DFT results

Crystal, Space group, Case, Functional, Remark, Result
bare Co(0001), -, "intact adsorbed NH3, coverage 1.19 per nm²", r2SCAN on r2SCAN+rVV10 geometries, -, work function (WF) of the surface with the adsorbed species 3.97 eV
IGZO, P2/m, "(Li_Zn–W_In) defect complex, Ga and Zn ordered in rows, charge 0, spin 1, on the In site with 6 O at a mean 2.19 Å, about C1 symmetry, nucleus: In with 6 O at 2.15 to 2.25 Å, 3.3 Å from the atom with the most spin", r2SCAN on HSE06 geometries, sensitive to the k-mesh, ¹¹⁵In nuclear quadrupole coupling constant 152 MHz; local spin population from Voronoi analysis 0.026 electrons